Simulation summary

Compound	Case	Functional	Remark	log10 of the site-normalized net reaction rate in s⁻¹ at 150 °C, with competing channels neglected	log10 of the site-normalized net reaction rate in s⁻¹ at 250 °C, with competing channels neglected	log10 of the site-normalized net reaction rate in s⁻¹ at 350 °C, with competing channels neglected	log10 of the site-normalized net reaction rate in s⁻¹ at 450 °C, with competing channels neglected
amorphous HfO$_2$ surface bearing 6.7 OH groups per nm²	reaction ZnEt2 → ZnEt* + Et* (ZnEt2 = diethylzinc), 1.19 nm² slab cell, gas phase at 10 Pa	transition-state theory on optB88-vdW//r2SCAN+rVV10	r2SCAN+rVV10 missed its lab check on sticking probabilities; one patch of a glass that a learned potential made; the product can fall back, so it assumes a further step that takes 1 s; with estimated vibrations	-7.7	-9.0	-9.8	-10.5